With G0W0@ωB97X-D3(BJ)//ωB97X-D3(BJ), we obtain for gaseous BFI2 (name: fluorodiiodoborane) an IE of occupied level 7, numbered from the top with degenerate levels merged of 17.2 eV and an IE of occupied level 8, numbered from the top with degenerate levels merged of 19.7 eV.
Calculations on the carbon-silicon pair (C_O–Si_Zr) in baddeleyite (ZrO₂) (charge -1, spin 1/2, on the O site with 4 Zr at a mean 2.21 Å, about C1 symmetry, nucleus: C with 1 Si at 1.86 Å and 3 Zr at 2.35 to 2.57 Å, part of the defect and with the most spin) with r2SCAN on HSE06 geometries (remark: this charge is never the stable one; in a test radical the isotropic part was over 25% off the all-electron value) yield a carbon-13 contact hyperfine coupling of 106 MHz and an anisotropic ¹³C HFC A_aniso (A∥ = A_iso + 2A_aniso) of 60.8 MHz.
With HSE06 (relaxed in HSE06), we obtain for O_i in a-Ga-Zn-O (Ga:Zn = 1:2) (at a site where it rests at charge 0 as a peroxide ion, with O bonded to Zn at 1.97 Å, Ga at 2.21 Å, Zn at 2.24 Å, and O bonded to Zn at 1.93 Å, Zn at 2.00 Å) (remark: a learned potential made the glass; not checked against measurements, and a related check on crystals missed; the RPA puts such levels lower in energy; one site in one model; includes a lasting rearrangement of the glass) a (0/−2) thermodynamic transition level below the conduction band edge of 1.54 eV.
With ωB97M-V/C-PCM//B3LYP-D4 with no outer waters, we obtain for the aqueous complexation reaction [Pd(C₂H₃N₃)(H₂O)₃]2+ + C₂H₃N₃ = [Pd(C₂H₃N₃)₂(H₂O)₂]2+ + H₂O (ligand, in any protonation state: 1,2,4-triazole) (remark: the same calculation in ωB97M-V/SMD missed its lab check) a log₁₀ K_bind (25 °C) of 10.4.
With r2SCAN+rVV10//rev-vdW-DF2, we obtain for SiH₃SiH₂SiH₂ on the CH₃-modified NbSi₂(101̄2) slab (silicon termination, initial CH₃ surface density 7.8 per nm²) (A = 1.53 nm²) (remark: the same calculation in rev-vdW-DF2 missed its lab check on clean surfaces; the surface itself rearranges; an adsorbed state may be short-lived; may include a further rebuilding of the surface) a ΔE_form (ref. SiH₄(g) and H₂(g)) of 0.07 eV and an adsorption energy penalty vs. the clean surface (positive = weaker binding) of 1.82 eV.
With r²SCAN, we obtain for Y on Hf's site next to interstitial Li in monoclinic HfO2 [P21/c] (charge 0) (remark: such values missed their lab check) an initial-state shift in O 1s core-electron binding energy (ΔCEBE) from its perfect-crystal value, for a single atom 3.3 Å from the defect center of -0.41 eV, an initial-state shift in O 1s core-electron binding energy (ΔCEBE) from its perfect-crystal value, for a single atom 3.4 Å from the defect center of 0.13 eV, an initial-state shift in O 1s core-electron binding energy (ΔCEBE) from its perfect-crystal value, for a single atom 3.5 Å from the defect center of -0.25 eV, an initial-state chemical shift of the O 1s binding energy with respect to the defect-free host, averaged over 2 atoms located 3.7 Å from the center of the defect of 0.17 eV, an initial-state shift in O 1s core-electron binding energy (ΔCEBE) from its perfect-crystal value, for a single atom 4.2 Å from the defect center of -0.34 eV and an initial-state shift in O 1s core-electron binding energy (ΔCEBE) from its perfect-crystal value, for a single atom 6.4 Å from the defect center of 0.16 eV.
Calculations on a bilayer of H-MoSeTe (Se-Mo-Te from the bottom) sliding from AbA BaB to AbA CbC stacking (bottom-up stacking notation, uppercase anions) with LDA (remark: not checked against measurements) yield a lattice parameter fixed to that of the isolated monolayer of 3.355 angstrom, a change in the electrostatic potential step (top vacuum minus bottom vacuum) of -60.5 mV, a switchable P_2D (half the absolute change in vertical dipole per area) of 0.268 pC/m, a barrier height ΔE for sliding out of the AbA BaB registry of 47.84 meV per unit cell, an interlayer sliding barrier per unit area starting from the AbA BaB configuration of 4.908 meV/Å^2 and a sliding energy barrier from AbA CbC stacking of 2.39 meV per unit cell.
With r2SCAN+rVV10, we obtain for F₂ on W(110) precovered with 0.5 ML O in threefold hollow sites, (2×1) cell (coverage 0.88 per nm², reacted: split into 2 × F (on W), 1 F-F bond opened) a Bader charge of the adsorbate, summed over its original atoms of -1.44 e and a work function change upon adsorption of 0.20 eV.
With HSE06 ΔSCF on r2SCAN geometries, we obtain for an O atom (of a hydroxyl; neighbours Zn at 1.96 Å (which has 4 O), Zn at 2.06 Å (4 O), In at 2.22 Å (6 O); H at 0.984 Å; 0.98 Å from the defect) at interstitial H (charge +1; as a hydroxyl; nearest metals Zn at 2.4 Å, Zn at 2.4 Å, In at 2.7 Å, In at 2.9 Å and Ga at 3.0 Å) in amorphous indium gallium zinc oxide with an atomic ratio of In:Ga:Zn = 3:1:1 (remark: a learned potential made the glass; without the cell's charged background, about 0.2 eV higher per unit of positive charge) an O 1s core-level shift (CLS) from the mean O binding energy in the pristine film of 1.53 eV.
With RPBE on rescaled r2SCAN geometries, we obtain for one P atom captured by the O monovacancy in RuO₂ [P4₂/mnm] (P with 3 O in its first shell, host Ru relaxed away from lattice positions, O vacancy formation included, PH₃ dissociating into dissolved P and free H₂, elemental O reference) (remark: not checked against measurements; run without spin, though r2SCAN would give the crystal moments) a solution energy without ZPE correction of 1.86 eV and a solution energy E_sol with r²SCAN ZPE of 1.74 eV.
Calculations on the reaction HCOOH* → HCO* + OH* on Ru(10-15) precovered with 8.9 O per nm² (1.35 nm² cell) with harmonic transition-state theory on r2SCAN+rVV10//rev-vdW-DF2 (remark: the same calculation in rev-vdW-DF2 missed its lab check on clean surfaces' barriers; the layer rearranges into a higher form than its reference, and a lower one may exist; the barrier may be too high, as the path starts above the reactants' lowest state; the search may have missed a lower arrangement of the layer) yield a log10 of the reverse rate constant in s⁻¹ at 300 °C, per site at unit coverages of 3.1.
With RPBE on rescaled r2SCAN geometries, we obtain for a free-standing [100] nanowire (d = 0.47 nm) of HfAl₃ [I4/mmm] (D0_22 lattice, repeat unit Al₃Hf of 4 atoms, in a rival spin state (site moments ≤ 0.27 μB, total 0.4 μB)) (remark: not checked against measurements; functionals differ widely on its moments; another spin state competes) a ballistic conductance per unit cross-sectional area along the wire at 300 K of 0.791 ×10¹⁵ S/m².
Calculations on the aqueous cleavage of the Si-Ge bond of SiH2(GeH3)-GeH3 (a cluster model of SiGe) by HF2⁻ (no further explicit waters, etchant at 1 mol/L, associative path) with PBE0-D3(BJ)/SMD//B3LYP-D4 (remark: this method missed its lab check; the change with temperature is unreliable; with so few waters the barrier may be far off; ωB97M-V's barriers for Ge and SiGe are far above those from measured etch rates) yield a log10 of the pseudo-first-order Eyring rate constant per bond in s⁻¹ at 80 °C and 1 mol/L etchant of 1.4.
With PBE0-D3(BJ)//ωB97X-D3(BJ), we obtain for gaseous Cu(acac)(thf) (name: (acetylacetonato)(tetrahydrofuran)copper) (remark: not checked against measurements; the double hybrid and the other functionals disagree) a vertical ionization potential of 6.58 eV.
Calculations on the oxygen vacancy with an added hydrogen atom near the interface of monoclinic HfO₂(001) deposited on amorphous SiO₂ (2.0 Å into the a-SiO₂ from interface 1) with TASK (remark: one site in one model; includes a wider rearrangement of the stack; the same calculation in HSE06 missed its lab check) yield a CTL (+1/-1) relative to the m-HfO₂ VBM of 4.58 eV.
With PBEsol, we obtain for a Ti vacancy in a stack of amorphous Ta2O5 between TiN(001) electrodes with 5.2 more O per nm² (at interface 1 in the electrode's terminating plane, bound to 5 N + 1 O, defect density 8.6×10¹³ per cm²) (remark: one site in one model; only its sign was checked against measurements) a ΔSBH for electrons (positive = increase in effective work function) of 0.02 eV.